Relaxed structures from a DFT study of a free-standing 1.3 nm thick (0001) film of TaN (P-6m2); 9 atomic layers, both faces Ta-terminated, with 6.7 H atoms/nm² adsorbed in an ordered layer on the top face

They can include metastable forms, forms that only their symmetry keeps from distorting, and reference structures, such as a clean host or a free molecule. Many lattices were held, and may come from another functional.

A film (1 H, 8 N and 10 Ta atoms), relaxed in PBEsol:
19
Lattice="4.4058 2.5437 0 -1.4686 2.5437 0 0 0 26.5" pbc="T T F"
Ta 1.463 2.461 7.545
Ta 2.931 5.005 7.545
N -0.006 1.612 8.998
N 1.463 4.156 8.998
Ta 1.462 2.459 10.404
Ta 2.931 5.003 10.404
N -0.006 1.611 11.847
N 1.462 4.155 11.847
Ta 1.463 2.458 13.278
Ta 2.931 5.002 13.279
N -0.006 1.61 14.72
N 1.463 4.154 14.718
Ta 1.463 2.459 16.15
Ta 2.932 5.002 16.153
N -0.003 1.612 17.573
N 1.463 4.154 17.568
Ta 1.482 2.469 19.014
Ta 2.917 4.993 19.012
H 0 1.613 20.114

A film (1 H, 8 N and 10 Ta atoms), relaxed in PBEsol:
19
Lattice="4.4058 2.5437 0 -1.4686 2.5437 0 0 0 26.5" pbc="T T F"
Ta 1.461 2.546 7.47
Ta 4.398 2.546 7.47
N -0.007 1.699 8.923
N 2.93 1.699 8.924
Ta 1.462 2.547 10.33
Ta 4.399 2.547 10.33
N -0.006 1.699 11.774
N 2.932 1.7 11.774
Ta 1.464 2.548 13.205
Ta 4.401 2.548 13.205
N -0.003 1.701 14.647
N 2.933 1.7 14.644
Ta -0.002 0.006 16.08
Ta 1.466 2.549 16.076
N 0 1.703 17.501
N 2.937 1.702 17.493
Ta 4.381 2.536 18.939
Ta 1.487 2.561 18.935
H 1.459 0.849 19.958

A film (1 H, 8 N and 10 Ta atoms, net moment 0.2 μB), relaxed in r2SCAN:
19
Lattice="4.4058 2.5437 0 -1.4686 2.5437 0 0 0 26.5" pbc="T T F"
Ta 1.463 2.547 7.422
Ta 4.4 2.547 7.422
N -0.006 1.699 8.894
N 2.932 1.7 8.894
Ta 1.463 2.548 10.307
Ta 4.401 2.548 10.307
N -0.005 1.7 11.764
N 2.933 1.7 11.763
Ta 1.465 2.548 13.203
Ta 4.402 2.548 13.203
N -0.003 1.701 14.655
N 2.933 1.7 14.653
Ta -0.002 0.006 16.098
Ta 1.465 2.548 16.096
N -0.002 1.702 17.532
N 2.936 1.702 17.523
Ta 4.375 2.533 18.982
Ta 1.49 2.563 18.978
H 1.455 0.847 19.981

A film (1 H, 8 N and 10 Ta atoms, net moment 0.3 μB), relaxed in r2SCAN:
19
Lattice="4.4058 2.5437 0 -1.4686 2.5437 0 0 0 26.5" pbc="T T F"
Ta 1.444 2.559 7.465
Ta 4.382 2.559 7.465
N -0.024 1.711 8.938
N 2.913 1.711 8.938
Ta 1.444 2.559 10.35
Ta 4.382 2.559 10.35
N -0.024 1.711 11.805
N 2.913 1.711 11.806
Ta 1.444 2.559 13.246
Ta 4.382 2.559 13.246
N -0.024 1.711 14.696
N 2.913 1.711 14.699
Ta 1.445 2.559 16.141
Ta 4.381 2.559 16.139
N -0.025 1.71 17.567
N 2.914 1.712 17.574
Ta -0.005 0.026 19.029
Ta 1.427 2.549 19.024
H 2.914 1.712 20.124
